{"formula": "transition state of the gas-phase ligand exchange CoCp2 + AlH3 → CoHCp + AlH2Cp", "case": "doublet path, step 1 of 2", "xc": "ωB97X-D3(BJ)", "d(Al–C) for the bond formed by the reaction [Å]": 2.27, "Mayer bond order of the new Al–C bond made by the reaction": 0.47}
{"formula": "bare Cu(111)", "case": "surface Cu atom (bonded to H and 9 Cu, and to B of the adsorbate; 0.1 Å above the adsorbate-free surface's top heavy atom; one of 3 alike) beside intact adsorbed BH3, coverage 1.14 per nm²", "xc": "r²SCAN on r²SCAN+rVV10 geometries", "Q_Bader of Cu (ground state) [e]": 0.08, "QTAIM charge of Cu in the presence of the core hole, including the hole's charge [e]": 0.59}
{"formula": "amorphous Si36N22C28H54 (SiCN:H, [H] = 39 at.%)", "case": "one triplet O2 molecule, transition-state geometry, one cell's bottleneck, ring composition 12 Si, 5 C, 7 N, center 1.47 Å from the nearest unperturbed host atom, shortest guest–host distance 2.00 Å (O–H)", "xc": "r²SCAN+rVV10", "remark": "the glass is a bond-switching model; the search can miss sites where the gas takes an electron or reacts", "highest harmonic eigenfrequency of the guest with the glass immobilised [1/cm]": 1580, "harmonic wavenumber ν̃ of the 2nd highest guest mode in a rigid glass matrix [1/cm]": 270, "harmonic wavenumber ν̃ of the 3rd highest guest mode in a rigid glass matrix [1/cm]": 250, "4th highest harmonic frequency from the guest-only partial Hessian [1/cm]": 190, "5th highest harmonic frequency from the guest-only partial Hessian [1/cm]": 160}
{"formula": "bare Mo(110) versus α-cristobalite SiO2(101) with 4.9 Si-H per nm²", "case": "initial uptake of MoCl5 after the inhibitor (dimethylamino)trimethylsilane (100 Pa; a layer with a one-molecule gap in each cell wherever it stays), precursor at 10 Pa", "xc": "transition-state theory on rev-vdW-DF2//r²SCAN+rVV10 (no better than guessing on published processes)", "remark": "this method missed its lab check on sticking probabilities; first steps on ideal surfaces, not a film's selectivity; the limits are for a further step that takes 1 s or no time; this approach missed its lab check on selectivity; uptake on Mo(110) may be too high", "lower limit of log10 of the uptake rate on Mo(110) over that on H-terminated cristobalite (250 °C)": 10, "lower limit of log10 of the uptake rate on Mo(110) over that on H-terminated cristobalite (400 °C)": 8.8, "lower limit of log10 of the uptake rate on Mo(110) over that on H-terminated cristobalite (550 °C)": 8, "upper limit of log10 of the uptake rate on Mo(110) over that on H-terminated cristobalite (250 °C)": 14.5, "upper limit of log10 of the uptake rate on Mo(110) over that on H-terminated cristobalite (400 °C)": 12.3, "upper limit of log10 of the uptake rate on Mo(110) over that on H-terminated cristobalite (550 °C)": 10.9}
{"formula": "bare TiSi2 (001) substrate (C54 phase)", "case": "Cl atom (bonded to Ti of the surface) of reacted ClF3 (split into Cl (on Ti) and 3 × F (on Ti)), at a coverage of 0.64/nm²", "xc": "PBEsol ΔSCF on r²SCAN+rVV10 geometries", "remark": "not checked against measurements; the thin slab distorts; the surface is metastable, as it has a lower form; other products may be lower", "Cl 2p3/2 CLS relative to Cl coordinated to 3 F in an isolated ClF3 molecule, with the pre-adsorption surface work function added [eV]": -10.68}
{"formula": "clean Si(001)-2×1, strained by −1.5% in its plane", "case": "reaction Sb (second layer) + Si (top layer) → Sb (top layer) + Si (second layer) (direct exchange between the top two layers; the two bonded atoms swap places directly, with no adatom or vacancy to help), 2.29 nm² cell", "xc": "transition-state theory on rev-vdW-DF2//r²SCAN+rVV10", "remark": "not checked against measurements", "log₁₀ of the first-order rate constant for barrier crossing at 400 °C, in s⁻¹": 9.6, "log₁₀ of the first-order rate constant for barrier crossing at 600 °C, in s⁻¹": 10.5, "log₁₀ of the first-order rate constant for barrier crossing at 800 °C, in s⁻¹": 11.0, "log₁₀ of the first-order rate constant for barrier crossing at 1000 °C, in s⁻¹": 11.4}
{"formula": "single substitutional P impurity in the surface plane of W(110)", "xc": "r²SCAN+rVV10 on rescaled rev-vdW-DF2 geometries", "remark": "the same calculation in rev-vdW-DF2 missed its lab check on pure metals", "reaction energy of P-for-W substitution by PH3 gas, with 3/2 H2(g) and solid W as by-products [eV]": -1.39, "energy of segregation from the corresponding site 4.4 Å deep to this site (negative if favorable) [eV]": -2.74}
{"formula": "oxygen vacancy in amorphous In–Ga–O (In:Ga = 1:1)", "case": "180-atom model no. 5", "xc": "r²SCAN + transition-state theory", "remark": "a learned potential made the glass; not checked against measurements", "log₁₀(D / cm² s⁻¹) at 100 °C for E_F = E_CBM, including trapping at q = 0": -16.4, "log₁₀(D / cm² s⁻¹) at 200 °C for E_F = E_CBM, including trapping at q = 0": -13.4, "log₁₀(D / cm² s⁻¹) at 300 °C for E_F = E_CBM, including trapping at q = 0": -11.4, "log₁₀(D / cm² s⁻¹) at 400 °C for E_F = E_CBM, including trapping at q = 0": -10.1}
{"formula": "Si30C10O55H30 supercell representing OSG (SiCOH) with 1 terminal methyl per 3 Si", "case": "one H2O molecule", "xc": "r²SCAN+rVV10", "remark": "not checked against measurements; the glass is a bond-switching model; in some cells one of the path's saddles is unconfirmed, so the barrier may be too low, or a lower path may be missing", "median activation energy of permeability for 5 model cells (peak of the lowest-barrier path across the glass, gas-phase reference) [eV]": -0.03, "median ZPE-corrected permeation barrier over 5 cells, from the free gas to the highest point of the easiest path through the amorphous network [eV]": 0.06, "median of E_TS − E_min for diffusion over 5 cells (TS: highest point of the easiest path through the glass, min: lowest-energy site) [eV]": 0.48, "ZPE-corrected diffusion barrier (highest point on the lowest-barrier path through the glass, relative to the most stable site, median of 5 cells) [eV]": 0.49}
{"formula": "gas-phase ligand exchange between SiH3N(CH3)2 and Al(C2H5)3 to give SiH2(CH2CH3)(N(CH3)2) and AlH(C2H5)2", "xc": "ωB97X-D3(BJ)", "r(Si–H) of the reacting bond in the first reactant [Å]": 1.49, "Mayer bond order (MBO) of the reactive Si–H bond in the first reactant": 0.95, "Hirshfeld stockholder charge of the first reactant's silicon atom [e]": 0.34, "second reactant's reacting Al–C bond length [Å]": 1.96, "Al-C Mayer BO (reacting bond, reactant 2)": 1.03, "Hirshfeld partial charge on the Al atom of the second reactant [e]": 0.57}
{"formula": "diamond cubic Si", "sg": "Fd-3m", "case": "Pt on Si's site next to interstitial H, charge 0, spin 1/2, about Cs symmetry, nucleus: H with 1 Pt at 1.62 Å, part of the defect, 1.62 Å from the atom with the most spin", "xc": "PBEsol on HSE06 geometries", "isotropic component of the ¹H hyperfine tensor [MHz]": -5.77, "axial component b of the ¹H hyperfine tensor (with A∥ = a + 2b) [MHz]": -1.59, "Voronoi spin population of the atom [electrons]": 0.013}
{"formula": "Zn at the Σ13 (31-40) symmetric tilt grain boundary about [0001] in hcp Ru", "case": "area per solute atom of 0.83 nm²", "xc": "DFT-PBEsol", "remark": "only its sign in r2SCAN was checked against measurements", "change in ideal work of separation per segregant atom, Rice-Wang thermodynamic model, segregant remaining at its as-fractured site (negative if embrittling) [eV]": -1.00}
{"formula": "the 180° domain wall on (10-10) in wurtzite BN", "case": "the zigzag inversion boundary IDB*, at -4% biaxial strain across the polar axis", "xc": "DFT-PBEsol", "remark": "not checked against measurements", "domain wall energy density [mJ/m²]": 980.4, "difference in polarization between the domains on either side of the wall [μC/cm2]": 458.7}
{"formula": "Al_2 on α-cristobalite SiO2(101) with 4.9 F/nm²", "case": "minimum-energy configuration found, non-reacted with the surface", "xc": "r²SCAN+rVV10", "remark": "this method missed its lab check; rests on an intact structure that is metastable against reacting with the surface", "island binding energy per atom with respect to well-separated adatoms (> 0 if bound) [eV]": 0.73, "energy required to detach a single atom from the cluster onto the bare surface as an isolated adatom [eV]": 1.45, "formation energy per atom relative to the bulk metal [eV]": 2.77, "average binding energy per atom of the supported cluster, free-atom reference (positive = bound) [eV]": 0.97}
{"formula": "reaction 10/3 RhAl(s) + [RhCl(CO)2]2(g) → 4/3 Al2O3(s) + 16/3 Rh(s) + 4 C(s) + 1/3 [AlCl3]2(g)", "xc": "optB88-vdW//rev-vdW-DF2", "remark": "this method missed its lab check, putting depositions too far uphill", "ΔE_el for the reaction [eV]": -11.57, "ΔG_rxn (200 °C, each gas at 1 bar) [eV]": -10.01, "ΔG_rxn (300 °C, each gas at 1 bar) [eV]": -9.70, "ΔG_rxn (400 °C, each gas at 1 bar) [eV]": -9.39}
{"formula": "amorphous In-Ga-Zn-O (In:Ga:Zn = 1:3:2)", "case": "O atom (bonded to 1 In and 2 Ga; 3.93 Å from the defect) at interstitial H (charge +1; as a hydroxyl; nearest metals Zn at 2.4 Å, Zn at 2.5 Å, In at 2.6 Å, Ga at 2.6 Å and In at 2.7 Å)", "xc": "DFT (r2SCAN)", "remark": "not checked against measurements; a learned potential made the glass; without the cell's charged background, about 0.2 eV higher per unit of positive charge; with the core hole its sign may differ", "O 1s BE shift (initial state only) vs. mean O BE of the defect-free film [eV]": 0.26, "initial-state oxygen 1s core-electron binding energy minus that of the same atom without the defect [eV]": 0.07}